DFT results

r²SCAN run on monoclinic Li4Ca3Si2N6 (C2/m) finished: high-frequency dielectric constant = 4.61, lowest optical phonon frequency ω_opt(Γ) = 80 cm^-1, ω_max(Γ) with LO–TO splitting = 971 cm^-1, mean infrared-active phonon frequency = 140 cm^-1
r²SCAN run on KMg2Zn2P3 (R-3m) finished: high-frequency dielectric constant = 8.49, lowest optical phonon frequency ω_opt(Γ) = 45 cm^-1, ω_max(Γ) with LO–TO splitting = 396 cm^-1, mean infrared-active phonon frequency = 47 cm^-1
r²SCAN run on orthorhombic LiPa3S8 (Amm2) finished: high-frequency dielectric constant = 9.24
r²SCAN run on rhombohedral SrSiF6 (R-3) finished: high-frequency dielectric constant = 1.94, lowest optical phonon frequency ω_opt(Γ) = 104 cm^-1, ω_max(Γ) with LO–TO splitting = 833 cm^-1
r²SCAN run on orthorhombic CaSO4 (Cmcm) finished: high-frequency dielectric constant = 2.45, lowest optical phonon frequency ω_opt(Γ) = -51 cm^-1, ω_max(Γ) with LO–TO splitting = 1250 cm^-1; vs experimental value: electronic permittivity 2.5 (anhydrite, polycrystal, at optical frequencies)
r²SCAN run on LuSbO4 (C2/c) finished: high-frequency dielectric constant = 4.17, lowest optical phonon frequency ω_opt(Γ) = 106 cm^-1, ω_max(Γ) with LO–TO splitting = 763 cm^-1, mean infrared-active phonon frequency = 219 cm^-1
HSE run on triclinic CaHgB4O8 (P-1) finished: high-frequency dielectric constant = 2.72, lowest optical phonon frequency ω_opt(Γ) = 41 cm^-1, ω_max(Γ) with LO–TO splitting = 1604 cm^-1
r²SCAN run on alpha-HgS finished: high-frequency dielectric constant = 7.65; vs experimental value: electronic permittivity 6.3 (α, in the basal plane)